Simulation summary

Calculations on cubic PdZnRb<sub>2</sub>F<sub>6</sub> (space group Fm-3m, #225) with r2SCAN yield a density-of-states mass of conduction electrons of 2.5 mₑ, an effective DOS N<sub>c</sub> (T = 300 K) of 1e+20 cm⁻³, a CB1–CB2 separation within the CBM spin channel of 0.26 eV, a hole effective mass of 1.2 mₑ, a density-of-states mass m<sub>d</sub>* for holes of 2.6 mₑ and an effective valence band density of states (300 K) of 1e+20 cm⁻³.
Calculations on BaY(PO4)2 (space group C2/m) with r2SCAN yield a density-of-states mass of conduction electrons of 2.3 mₑ, an effective DOS N<sub>c</sub> (T = 300 K) of 8.8e+19 cm⁻³, a spin splitting between the conduction band edges of 4.80 eV, a hole effective mass of 2.5 mₑ, a density-of-states mass m<sub>d</sub>* for holes of 3.0 mₑ and an effective valence band density of states (300 K) of 1.3e+20 cm⁻³.
With r2SCAN, we obtain for monoclinic TiCuLa<sub>2</sub>O<sub>6</sub> (space group P2<sub>1</sub>/c, #14) a density-of-states mass of conduction electrons of 4.0 mₑ, an effective DOS N<sub>c</sub> (T = 300 K) of 2e+20 cm⁻³, a CB1–CB2 separation within the CBM spin channel of 0.00 eV, a hole effective mass of 1.3 mₑ, a density-of-states mass m<sub>d</sub>* for holes of 2.7 mₑ and an effective valence band density of states (300 K) of 1.1e+20 cm⁻³.
Calculations on triclinic C<sub>13</sub>H<sub>15</sub>N<sub>3</sub>O<sub>2</sub> (space group P-1, #2) with r2SCAN+rVV10 yield a density-of-states mass of conduction electrons of 13 mₑ, an effective DOS N<sub>c</sub> (T = 300 K) of 1.2e+21 cm⁻³, a gap to the next-higher conduction band of 0.04 eV, a hole effective mass of 6.1 mₑ, a density-of-states mass m<sub>d</sub>* for holes of 5.7 mₑ and an effective valence band density of states (300 K) of 3.4e+20 cm⁻³.
With r2SCAN+U, we obtain for monoclinic MnP<sub>2</sub>O<sub>7</sub> (space group P2<sub>1</sub>, #4) a density-of-states mass of conduction electrons of 5.6 mₑ, an effective DOS N<sub>c</sub> (T = 300 K) of 3.4e+20 cm⁻³, a CB1–CB2 separation within the CBM spin channel of 0.04 eV, a hole effective mass of 14 mₑ, a density-of-states mass m<sub>d</sub>* for holes of 14 mₑ and an effective valence band density of states (300 K) of 1.3e+21 cm⁻³.
With r2SCAN+rVV10, we obtain for monoclinic ScHo<sub>2</sub>Tl<sub>3</sub>S<sub>6</sub> (space group C2/m, #12) a density-of-states mass of conduction electrons of 1.6 mₑ, an effective DOS N<sub>c</sub> (T = 300 K) of 5.2e+19 cm⁻³, a gap to the next-higher conduction band of 0.15 eV, a hole effective mass of 0.36 mₑ, a density-of-states mass m<sub>d</sub>* for holes of 0.42 mₑ and an effective valence band density of states (300 K) of 6.8e+18 cm⁻³.
With r2SCAN+rVV10, we obtain for orthorhombic CdLiRb<sub>2</sub>Br<sub>5</sub> (space group Cmc2<sub>1</sub>, #36) a density-of-states mass of conduction electrons of 0.44 mₑ, an effective DOS N<sub>c</sub> (T = 300 K) of 7.3e+18 cm⁻³, a gap to the next-higher conduction band of 0.44 eV, a hole effective mass of 3.5 mₑ, a density-of-states mass m<sub>d</sub>* for holes of 5.8 mₑ and an effective valence band density of states (300 K) of 3.5e+20 cm⁻³.
With r2SCAN, we obtain for CaSbO2Br (space group P21/m) a density-of-states mass of conduction electrons of 3.0 mₑ, an effective DOS N<sub>c</sub> (T = 300 K) of 1.3e+20 cm⁻³, a gap to the next-higher conduction band of 0.34 eV, a hole effective mass of 1.1 mₑ, a density-of-states mass m<sub>d</sub>* for holes of 1.7 mₑ and an effective valence band density of states (300 K) of 5.6e+19 cm⁻³.
Calculations on YF3 (space group P63cm) with r2SCAN yield a density-of-states mass of conduction electrons of 17 mₑ, an effective DOS N<sub>c</sub> (T = 300 K) of 1.7e+21 cm⁻³, a gap to the next-higher conduction band of 0.00 eV, a hole effective mass of 7.3 mₑ, a density-of-states mass m<sub>d</sub>* for holes of 6.6 mₑ and an effective valence band density of states (300 K) of 4.2e+20 cm⁻³.
With r2SCAN+rVV10, we obtain for AuNpO2(TeO3)2 (space group C2/m) a density-of-states mass of conduction electrons of 31 mₑ, an effective DOS N<sub>c</sub> (T = 300 K) of 4.3e+21 cm⁻³, a gap to the next-higher conduction band of 0.27 eV, a hole effective mass of 6.4 mₑ, an effective hole mass in the layer plane of 5.2 mₑ and a density-of-states mass m<sub>d</sub>* for holes of 12 mₑ.
With r2SCAN, we obtain for rhombohedral Nb<sub>4</sub>SiSe<sub>8</sub> (space group R3m, #160) a density-of-states mass of conduction electrons of 1.8 mₑ, an effective DOS N<sub>c</sub> (T = 300 K) of 6e+19 cm⁻³, a CB1–CB2 separation within the CBM spin channel of 0.31 eV, a hole effective mass of 5.1 mₑ, a density-of-states mass m<sub>d</sub>* for holes of 8.2 mₑ and an effective valence band density of states (300 K) of 5.8e+20 cm⁻³.
With r2SCAN, we obtain for InV3O9 (space group C2/c) a density-of-states mass of conduction electrons of 5.2 mₑ, an effective DOS N<sub>c</sub> (T = 300 K) of 3e+20 cm⁻³, a gap to the next-higher conduction band of 0.07 eV, a hole effective mass of 11 mₑ, a density-of-states mass m<sub>d</sub>* for holes of 12 mₑ and an effective valence band density of states (300 K) of 1e+21 cm⁻³.
Calculations on CsZnCrCl6 (space group P312) with r2SCAN+U+rVV10 yield a density-of-states mass of conduction electrons of 18 mₑ, an effective DOS N<sub>c</sub> (T = 300 K) of 1.8e+21 cm⁻³, a CB1–CB2 separation within the CBM spin channel of 0.00 eV, a hole effective mass of 21 mₑ, a density-of-states mass m<sub>d</sub>* for holes of 11 mₑ and an effective valence band density of states (300 K) of 9.6e+20 cm⁻³.
Calculations on triclinic Ti<sub>2</sub>HfCaO<sub>7</sub> (space group P-1, #2) with r2SCAN yield a density-of-states mass of conduction electrons of 14 mₑ, an effective DOS N<sub>c</sub> (T = 300 K) of 1.3e+21 cm⁻³, a gap to the next-higher conduction band of 0.00 eV, a hole effective mass of 5.4 mₑ, a density-of-states mass m<sub>d</sub>* for holes of 6.3 mₑ and an effective valence band density of states (300 K) of 4e+20 cm⁻³.
With r2SCAN+rVV10, we obtain for Na2CeBiSe4 (space group P2/m) a density-of-states mass of conduction electrons of 0.50 mₑ, an effective DOS N<sub>c</sub> (T = 300 K) of 9e+18 cm⁻³, a CB1–CB2 separation within the CBM spin channel of 0.45 eV, a spin splitting between the conduction band edges of 0.01 eV, a density-of-states mass m<sub>d</sub>* for holes of 16 mₑ and an effective valence band density of states (300 K) of 1.6e+21 cm⁻³.
Calculations on KTl5Br6 (space group C2/m) with r2SCAN+rVV10 yield a density-of-states mass of conduction electrons of 0.88 mₑ, an effective DOS N<sub>c</sub> (T = 300 K) of 2.1e+19 cm⁻³, a gap to the next-higher conduction band of 0.75 eV, a hole effective mass of 0.75 mₑ, a density-of-states mass m<sub>d</sub>* for holes of 1.3 mₑ and an effective valence band density of states (300 K) of 3.8e+19 cm⁻³.
Calculations on tetragonal MnTlLiI<sub>4</sub> (space group I-4, #82) with r2SCAN+U+rVV10 yield a density-of-states mass of conduction electrons of 2.2 mₑ, an effective DOS N<sub>c</sub> (T = 300 K) of 8e+19 cm⁻³, a CB1–CB2 separation within the CBM spin channel of 0.08 eV, a hole effective mass of 4.3 mₑ, a density-of-states mass m<sub>d</sub>* for holes of 3.1 mₑ and an effective valence band density of states (300 K) of 1.4e+20 cm⁻³.
With r2SCAN+U, we obtain for monoclinic V<sub>2</sub>Mg<sub>3</sub>Si<sub>4</sub>O<sub>14</sub> (space group C2/c, #15) a density-of-states mass of conduction electrons of 11 mₑ, an effective DOS N<sub>c</sub> (T = 300 K) of 9.3e+20 cm⁻³, a CB1–CB2 separation within the CBM spin channel of 0.00 eV, a spin splitting between the conduction band edges of 0.93 eV, a hole effective mass of 5.8 mₑ and a density-of-states mass m<sub>d</sub>* for holes of 6.5 mₑ.
Calculations on triclinic Pd<sub>3</sub>Ba<sub>4</sub>O<sub>9</sub> (space group P1, #1) with r2SCAN yield a density-of-states mass of conduction electrons of 5.0 mₑ, an effective DOS N<sub>c</sub> (T = 300 K) of 2.8e+20 cm⁻³, a gap to the next-higher conduction band of 0.02 eV, a hole effective mass of 10 mₑ, a density-of-states mass m<sub>d</sub>* for holes of 9.6 mₑ and an effective valence band density of states (300 K) of 7.5e+20 cm⁻³.
With r2SCAN+rVV10, we obtain for monoclinic SnK<sub>2</sub>Br<sub>6</sub> (space group P2<sub>1</sub>/c, #14) a density-of-states mass of conduction electrons of 0.62 mₑ, an effective DOS N<sub>c</sub> (T = 300 K) of 1.2e+19 cm⁻³, a gap to the next-higher conduction band of 0.67 eV, a hole effective mass of 3.5 mₑ, a density-of-states mass m<sub>d</sub>* for holes of 7.3 mₑ and an effective valence band density of states (300 K) of 5e+20 cm⁻³.
Calculations on rhombohedral SmLiS<sub>2</sub> (space group R-3m, #166) with r2SCAN yield a density-of-states mass of conduction electrons of 1.2 mₑ, an effective DOS N<sub>c</sub> (T = 300 K) of 3.2e+19 cm⁻³, a gap to the next-higher conduction band of 3.11 eV, a hole effective mass of 0.96 mₑ, a density-of-states mass m<sub>d</sub>* for holes of 2.3 mₑ and an effective valence band density of states (300 K) of 8.5e+19 cm⁻³.
With r2SCAN, we obtain for cubic Sc<sub>5</sub>AgS<sub>8</sub> (space group F-43m, #216) a density-of-states mass of conduction electrons of 1.3 mₑ, an effective DOS N<sub>c</sub> (T = 300 K) of 3.6e+19 cm⁻³, a gap to the next-higher conduction band of 0.00 eV, a hole effective mass of 1.6 mₑ, a density-of-states mass m<sub>d</sub>* for holes of 5.1 mₑ and an effective valence band density of states (300 K) of 2.9e+20 cm⁻³.
Calculations on Tutton salt Rb<sub>2</sub>Cr(SO<sub>4</sub>)<sub>2</sub>·6H<sub>2</sub>O with r2SCAN+U yield a density-of-states mass of conduction electrons of 16 mₑ, an effective DOS N<sub>c</sub> (T = 300 K) of 1.6e+21 cm⁻³, a CB1–CB2 separation within the CBM spin channel of 0.00 eV, a spin splitting between the conduction band edges of 0.27 eV, a density-of-states mass m<sub>d</sub>* for holes of 15 mₑ and an effective valence band density of states (300 K) of 1.4e+21 cm⁻³.
With r2SCAN, we obtain for orthorhombic VBeKSe<sub>3</sub> (space group Cmcm, #63) a density-of-states mass of conduction electrons of 2.9 mₑ, an effective DOS N<sub>c</sub> (T = 300 K) of 1.2e+20 cm⁻³, a CB1–CB2 separation within the CBM spin channel of 1.00 eV, a hole effective mass of 1.1 mₑ, a density-of-states mass m<sub>d</sub>* for holes of 2.3 mₑ and an effective valence band density of states (300 K) of 8.5e+19 cm⁻³.